Relaxed structures from a DFT study of Fe on Ga's site next to Mg on Ga's site in GaN (P63mc)

They can include metastable forms, forms that only their symmetry keeps from distorting, and reference structures, such as a clean host or a free molecule. Many lattices were held, and may come from another functional. Learned potentials proposed many of the starting structures, and made any amorphous part.

A supercell with the defect (1 Fe, 76 Ga, 1 Mg and 78 N atoms, net moment 4 μB), relaxed in HSE06:
156
Lattice="11.1438 -2.7574 5.1846 -1.592 -8.2721 10.3692 6.3679 -5.5148 -10.3692" pbc="T T T"
N 7.973 -6.467 -8.414
Ga 6.367 -7.363 -7.774
N 6.368 -7.355 -5.824
N 9.553 -7.356 -5.823
N 12.732 -7.354 -5.822
N 4.777 -4.598 -5.838
Ga 6.37 -9.193 -5.187
Ga 4.776 -6.435 -5.19
Ga 7.961 -6.436 -5.189
Ga 11.139 -6.432 -5.182
N 6.37 -9.189 -3.232
N 9.554 -9.191 -3.234
N 12.732 -9.192 -3.229
N 15.905 -9.222 -3.227
N 4.776 -6.433 -3.239
N 7.962 -6.433 -3.236
N 11.138 -6.433 -3.228
N 3.186 -3.675 -3.234
N 6.365 -3.69 -3.221
Ga 4.777 -10.097 -2.602
Ga 7.964 -10.109 -2.599
Ga 11.141 -10.115 -2.595
Ga 14.312 -10.128 -2.59
Ga 9.549 -7.354 -2.593
Ga 12.725 -7.354 -2.589
Ga 15.881 -7.393 -2.599
Ga 6.368 -7.347 -2.599
Ga 4.774 -4.598 -2.59
Ga 7.956 -4.598 -2.588
N 7.974 -10.111 -0.652
N 3.185 -7.347 -0.652
N 6.369 -7.346 -0.653
N 6.37 -12.852 -0.606
N 4.776 -10.122 -0.641
N 11.147 -10.111 -0.642
N 14.326 -10.113 -0.638
N 9.552 -7.351 -0.639
N 12.734 -7.352 -0.637
N 4.775 -4.597 -0.637
N 7.963 -4.594 -0.632
N 11.139 -4.592 -0.63
N 3.184 -1.837 -0.638
Fe 4.776 -11.947 -0.001
Ga 7.985 -11.932 0.008
Ga 11.148 -11.947 -0.002
Ga 14.326 -11.95 -0.002
Ga 6.397 -9.179 0.007
Ga 9.56 -9.188 0.002
Ga 12.736 -9.19 -0.001
Ga 4.777 -6.438 0.001
Ga 7.961 -6.432 0.004
Ga 11.143 -6.431 0.002
Ga 14.328 -6.429 -0.006
Ga 3.185 -3.681 0.001
Ga 6.367 -3.677 -0.001
Ga 1.595 -0.933 0.011
N 4.774 -12.108 1.846
N 3.101 -9.154 1.918
N 6.45 -9.153 1.915
N 9.556 -14.707 1.954
N 7.968 -11.949 1.955
N 11.146 -11.947 1.951
N 14.327 -11.948 1.953
N 9.577 -9.19 1.953
N 12.741 -9.188 1.951
N 1.582 -6.419 1.954
N 4.778 -6.44 1.952
N 7.972 -6.415 1.955
N 11.147 -6.427 1.957
N 3.188 -3.686 1.954
N 6.368 -3.676 1.955
N 9.555 -3.661 1.971
Mg 4.775 -10.089 2.548
Ga 6.404 -12.909 2.583
Ga 9.559 -12.868 2.594
Ga 12.733 -12.865 2.589
Ga 7.966 -10.093 2.586
Ga 11.153 -10.108 2.594
Ga 14.33 -10.106 2.587
Ga 3.173 -7.363 2.581
Ga 6.381 -7.363 2.581
Ga 9.553 -7.352 2.589
Ga 12.738 -7.351 2.59
Ga 1.59 -4.595 2.593
Ga 4.78 -4.609 2.59
Ga 7.96 -4.59 2.594
Ga 11.144 -4.594 2.597
Ga 3.2 -1.856 2.594
Ga 6.368 -1.841 2.593
N 6.363 -12.871 4.53
N 9.548 -12.869 4.546
N 12.721 -12.868 4.535
N 1.584 -10.108 4.55
N 7.964 -10.11 4.545
N 11.146 -10.108 4.548
N 3.182 -7.356 4.545
N 6.369 -7.356 4.543
N 9.553 -7.351 4.546
N 12.736 -7.35 4.544
N 1.593 -4.596 4.548
N 4.778 -4.599 4.545
N 7.96 -4.591 4.549
N 14.326 -15.608 4.581
N 4.775 -10.127 4.593
N 11.144 -4.59 4.552
Ga 12.71 -14.688 5.196
Ga 4.775 -11.938 5.189
Ga 7.956 -11.944 5.178
Ga 11.135 -11.944 5.189
Ga 14.299 -11.936 5.193
Ga 3.198 -9.204 5.177
Ga 6.354 -9.205 5.176
Ga 9.55 -9.191 5.184
Ga 12.737 -9.189 5.187
Ga 1.597 -6.439 5.18
Ga 4.776 -6.442 5.177
Ga 7.955 -6.441 5.181
Ga 11.143 -6.437 5.185
Ga 3.187 -3.68 5.182
Ga 6.365 -3.678 5.186
Ga 9.55 -3.69 5.198
N 12.725 -14.706 7.143
N 7.948 -11.951 7.135
N 11.117 -11.95 7.141
N 3.179 -9.19 7.145
N 6.369 -9.194 7.144
N 9.549 -9.192 7.14
N 1.59 -6.434 7.142
N 4.774 -6.436 7.136
N 7.954 -6.443 7.137
N 11.141 -6.436 7.139
Ga 9.538 -12.866 7.78
Ga 12.727 -12.849 7.773
Ga 1.595 -10.109 7.776
Ga 4.775 -10.114 7.765
Ga 7.956 -10.112 7.774
Ga 11.142 -10.111 7.773
Ga 3.185 -7.357 7.774
Ga 6.363 -7.362 7.774
Ga 9.549 -7.357 7.774
Ga 0 -7.342 7.77
N 4.776 -10.112 9.729
N 7.961 -10.11 9.734
N 11.143 -10.109 9.733
N 3.187 -7.354 9.73
N 6.368 -7.355 9.732
N 9.552 -7.352 9.731
Ga 7.959 -11.945 10.376
Ga 11.144 -11.946 10.371
Ga 3.188 -9.192 10.367
Ga 6.367 -9.193 10.365
Ga 9.553 -9.19 10.363
N 11.143 -11.939 12.337
N 6.371 -9.192 12.328
N 9.554 -9.183 12.327
Ga 7.964 -10.095 12.958
